Computed values

We ran r2SCAN meta-GGA on Y$_3$Ru$_2$Cu (P4/mmm) and found that its absolute value of eQV_zz/h at the copper nucleus is 13.7 MHz and its frequency of the uppermost Cu NQR line is 6.83 MHz.
We ran r2SCAN meta-GGA on Ca$_2$CoB$_{10}$ (Pbam) and found that its absolute value of eQV_zz/h at the cobalt nucleus is 106 MHz and its frequency of the uppermost Co NQR line is 22.7 MHz.
We ran r2SCAN meta-GGA on Ba2Mg3In4Ga (P-4m2) and found that its absolute value of eQV_zz/h at the gallium nucleus is 8.15 MHz and its frequency of the uppermost Ga NQR line is 4.08 MHz.
When Rb$_3$Br$_2$Cl (Immm) is calculated with r²SCAN+rVV10, the absolute value of eQV_zz/h at the chlorine nucleus is 0.834 MHz and the frequency of the uppermost Cl NQR line is 0.447 MHz.
We ran r2SCAN meta-GGA on Eu3Ni4Ga4 (I-43m) and found that its absolute value of eQV_zz/h at the nickel nucleus is 0.897 MHz, its frequency of the uppermost Ni NQR line is 0.494 MHz, its Ga-site V$_{zz}$ is -9.02 ×10²¹ V/m², its gallium electric field gradient (EFG) asymmetry parameter is 0.03, its absolute value of eQV_zz/h at the gallium nucleus is 37.3 MHz and its frequency of the uppermost Ga NQR line is 18.7 MHz.
We ran r2SCAN meta-GGA on Sr$_2$Pt$_6$GaB (R$\bar{3}$m) and found that its absolute value of eQV_zz/h at the gallium nucleus is 48.9 MHz, its frequency of the uppermost Ga NQR line is 24.4 MHz, its B-site V$_{zz}$ is -0.18 ×10²¹ V/m², its boron electric field gradient (EFG) asymmetry parameter is 0.00, its absolute value of eQV_zz/h at the boron nucleus is 0.174 MHz and its frequency of the uppermost B NQR line is 0.087 MHz.
When K2NiZr2F12·6H2O (P21/c) is calculated with r²SCAN+U, the absolute value of eQV_zz/h at the nickel nucleus is 6.54 MHz, the frequency of the uppermost Ni NQR line is 3.62 MHz, the Zr-site V$_{zz}$ is 5.97 ×10²¹ V/m², the zirconium electric field gradient (EFG) asymmetry parameter is 0.84, the absolute value of eQV_zz/h at the zirconium nucleus is 25.4 MHz and the frequency of the uppermost Zr NQR line is 6.89 MHz.
When SrNi$_2$Fe$_2$O$_7$ (I4/mmm) is calculated with r²SCAN+U, the absolute value of eQV_zz/h at the nickel nucleus is 8.17 MHz, the frequency of the uppermost Ni NQR line is 4.32 MHz, the Fe-site V$_{zz}$ is -2.60 ×10²¹ V/m² and the iron electric field gradient (EFG) asymmetry parameter is 0.81.
We ran r2SCAN meta-GGA on MnPd$_3$In (C2/c) and found that its absolute value of eQV_zz/h at the indium nucleus is 67.9 MHz and its frequency of the uppermost In NQR line is 11.3 MHz.
We ran r2SCAN meta-GGA on SrZn$_2$Ga$_5$ (Immm) and found that its absolute value of eQV_zz/h at the zinc nucleus is 8.24 MHz and its frequency of the uppermost Zn NQR line is 2.41 MHz.
When Hf$_2$ZrTaN (P4/mmm) is calculated with r2SCAN meta-GGA, the absolute value of eQV_zz/h at the zirconium nucleus is 41.3 MHz, the frequency of the uppermost Zr NQR line is 12.4 MHz, the Ta-site V$_{zz}$ is -4.74 ×10²¹ V/m², the tantalum electric field gradient (EFG) asymmetry parameter is 0.00, the absolute value of eQV_zz/h at the tantalum nucleus is 363 MHz and the frequency of the uppermost Ta NQR line is 77.8 MHz.
When Na$_2$ZrSn$_3$Se$_6$ (C2/m) is calculated with r²SCAN+rVV10, the absolute value of eQV_zz/h at the zirconium nucleus is 21.8 MHz and the frequency of the uppermost Zr NQR line is 6.52 MHz.
When SrMnGe$_2$S$_6$ (C2/c) is calculated with r²SCAN+rVV10, the absolute value of eQV_zz/h at the manganese nucleus is 65.4 MHz, the frequency of the uppermost Mn NQR line is 19.6 MHz, the Ge-site V$_{zz}$ is 3.49 ×10²¹ V/m², the germanium electric field gradient (EFG) asymmetry parameter is 0.80, the absolute value of eQV_zz/h at the germanium nucleus is 16.5 MHz and the frequency of the uppermost Ge NQR line is 2.61 MHz.
We ran r2SCAN meta-GGA on La2CuZn4Si3 (P-4m2) and found that its absolute value of eQV_zz/h at the copper nucleus is 20.4 MHz and its frequency of the uppermost Cu NQR line is 10.2 MHz.
When CsBiCr2O8 (C2/m) is calculated with r2SCAN meta-GGA, the absolute value of eQV_zz/h at the bismuth nucleus is 39.8 MHz, the frequency of the uppermost Bi NQR line is 6.60 MHz, the Cr-site V$_{zz}$ is -1.08 ×10²¹ V/m², the chromium electric field gradient (EFG) asymmetry parameter is 1, the absolute value of eQV_zz/h at the chromium nucleus is 3.92 MHz and the frequency of the uppermost Cr NQR line is 2.26 MHz.
When NiPdZnGa (P4mm) is calculated with r2SCAN meta-GGA, the absolute value of eQV_zz/h at the palladium nucleus is 14.9 MHz, the frequency of the uppermost Pd NQR line is 4.47 MHz, the Zn-site V$_{zz}$ is 0.11 ×10²¹ V/m², the zinc electric field gradient (EFG) asymmetry parameter is 0.00, the absolute value of eQV_zz/h at the zinc nucleus is 0.322 MHz and the frequency of the uppermost Zn NQR line is 0.097 MHz.
We ran r2SCAN meta-GGA on low-temperature phase manganese bismuth (P6$_3$/mmc) and found that its absolute value of eQV_zz/h at the bismuth nucleus is 45.2 MHz and its frequency of the uppermost Bi NQR line is 7.54 MHz.
When Na$_3$In$_3$RhO$_8$ (R$\bar{3}$m) is calculated with r2SCAN meta-GGA, the absolute value of eQV_zz/h at the indium nucleus is 155 MHz, the frequency of the uppermost In NQR line is 25.7 MHz, the Rh-site V$_{zz}$ is 20.1 ×10²¹ V/m² and the rhodium electric field gradient (EFG) asymmetry parameter is 0.00.
We ran r²SCAN+rVV10 on Rb$_3$Sc$_3$HfS$_8$ (R$\bar{3}$m) and found that its absolute value of eQV_zz/h at the scandium nucleus is 2.91 MHz, its frequency of the uppermost Sc NQR line is 0.598 MHz, its Hf-site V$_{zz}$ is 2.59 ×10²¹ V/m², its hafnium electric field gradient (EFG) asymmetry parameter is 0.00, its absolute value of eQV_zz/h at the hafnium nucleus is 211 MHz and its frequency of the uppermost Hf NQR line is 45.3 MHz.
When Sr2CaLa (P4mm) is calculated with r2SCAN meta-GGA, the absolute value of eQV_zz/h at the lanthanum nucleus is 5.97 MHz and the frequency of the uppermost La NQR line is 1.28 MHz.
We ran r²SCAN+U on K$_2$CoCl$_2$F$_2$ (C2/m) and found that its absolute value of eQV_zz/h at the cobalt nucleus is 103 MHz, its frequency of the uppermost Co NQR line is 21.7 MHz, its Cl-site V$_{zz}$ is -5.04 ×10²¹ V/m², its chlorine electric field gradient (EFG) asymmetry parameter is 0.61, its absolute value of eQV_zz/h at the chlorine nucleus is 9.95 MHz and its frequency of the uppermost Cl NQR line is 5.28 MHz.
When LiEu$_2$(CN$_2$)I$_3$ (Fd$\bar{3}$m) is calculated with r2SCAN meta-GGA, the absolute value of eQV_zz/h at the nitrogen nucleus is 0.740 MHz, the frequency of the uppermost N NQR line is 0.555 MHz, the I-site V$_{zz}$ is 3.83 ×10²¹ V/m², the iodine electric field gradient (EFG) asymmetry parameter is 0.04, the absolute value of eQV_zz/h at the iodine nucleus is 63.7 MHz and the frequency of the uppermost I NQR line is 19.1 MHz.
We ran r2SCAN meta-GGA on Hf$_2$Ti$_4$In$_2$C (Immm) and found that its absolute value of eQV_zz/h at the titanium nucleus is 55.3 MHz, its frequency of the uppermost Ti NQR line is 11.8 MHz, its In-site V$_{zz}$ is 1.60 ×10²¹ V/m², its indium electric field gradient (EFG) asymmetry parameter is 0.41, its absolute value of eQV_zz/h at the indium nucleus is 29.9 MHz and its frequency of the uppermost In NQR line is 4.91 MHz.
When CeGdZn$_2$As$_2$O$_2$ (P4mm) is calculated with r2SCAN meta-GGA, the absolute value of eQV_zz/h at the zinc nucleus is 2.52 MHz, the frequency of the uppermost Zn NQR line is 0.735 MHz, the O-site V$_{zz}$ is -0.88 ×10²¹ V/m², the oxygen electric field gradient (EFG) asymmetry parameter is 0.01, the absolute value of eQV_zz/h at the oxygen nucleus is 0.547 MHz and the frequency of the uppermost O NQR line is 0.164 MHz.